Computed values

r²SCAN+rVV10 run on monoclinic PbCdBr4 (lead cadmium bromide) (P2/c), (10-2) surface finished: specific surface energy = 0.32 J/m^2
r²SCAN+rVV10 run on Th5Ag2Sb (I4/mcm), (213) surface finished: specific surface energy = 1.29 J/m^2
DFT (r2SCAN) run on tetragonal ordered BeGe0.5Si0.5N2 (110) surface (I-4) finished: specific surface energy = 2.51 J/m^2
DFT (r2SCAN) run on orthorhombic Pt5Sb3 (platinum antimonide) (Pbam), (041) surface (remark: perhaps lowered by a distortion) finished: specific surface energy = 0.54 J/m^2
r²SCAN+U run on rhombohedral MnVO2 (manganese vanadium oxide) (R-3m), (0001) surface finished: specific surface energy = 1.45 J/m^2
DFT (r2SCAN) run on C14 Al2Zr (21-30) surface (P6_3/mmc) finished: specific surface energy = 1.81 J/m^2
DFT (r2SCAN) run on rhombohedral Rh2CuGa4 intermetallic (R-3m), (01-15) surface finished: specific surface energy = 1.04 J/m^2
r²SCAN+rVV10 run on AlBPN (R3m), (01-18) surface finished: specific surface energy = 1.82 J/m^2
DFT (r2SCAN) run on ZrGa2 (P63/mmc), (10-12) surface finished: specific surface energy = 1.54 J/m^2
r²SCAN+rVV10 run on tetragonal SnHg2Ag2NbZr14 (100) surface (P4_2/m) finished: specific surface energy = 2.06 J/m^2
r²SCAN+rVV10 run on LiInZr2S6 (I41/amd), (101) surface (remark: may be polar) finished: specific surface energy = 0.75 J/m^2
DFT (r2SCAN) run on orthorhombic NiGa16Sn7O40 (nickel gallium tin oxide) (Pmm2), (010) surface, no spin finished: specific surface energy = 1.03 J/m^2
DFT (r2SCAN) run on trigonal Ti2Fe3Zn intermetallic (P-3m1), (01-11) surface finished: specific surface energy = 2.06 J/m^2
DFT (r2SCAN) run on monoclinic LuHfTaN4 (lutetium hafnium tantalum nitride) (P2_1), (130) surface (remark: may be polar) finished: specific surface energy = 1.99 J/m^2
r²SCAN+rVV10 run on Ca2MgTe3 (P63/mmc), (10-10) surface finished: specific surface energy = 0.61 J/m^2
DFT (r2SCAN) run on La2O2(O2) (P3121), (0001) surface finished: specific surface energy = 0.82 J/m^2
r²SCAN+rVV10 run on tetragonal Cs2Cd6S7 (cesium cadmium sulfide) (P-42_1m), (100) surface finished: specific surface energy = 0.43 J/m^2
DFT (r2SCAN) run on Sr2MgTeO6 (C2/m), (010) surface finished: specific surface energy = 1.37 J/m^2
DFT (r2SCAN) run on cubic Ag3VO4 (silver vanadium oxide) (P-43n), (100) surface (remark: may be polar) finished: specific surface energy = 0.58 J/m^2
DFT (r2SCAN) run on Sc2InS4 (Fd-3m), (100) surface finished: specific surface energy = 0.41 J/m^2
DFT (r2SCAN) run on triclinic NaWO3 (sodium tungsten oxide) (P-1), (001) surface finished: specific surface energy = 0.43 J/m^2
r²SCAN+rVV10 run on Tb5Ag2Sb (Fmmm), (331) surface finished: specific surface energy = 1.17 J/m^2
DFT (r2SCAN) run on triclinic Ta2In5La5Sr4O24 (011) surface (P-1) finished: specific surface energy = 1.12 J/m^2
r²SCAN+rVV10 run on trigonal Rb2Au intermetallic (P-3m1), (01-13) surface finished: specific surface energy = 0.16 J/m^2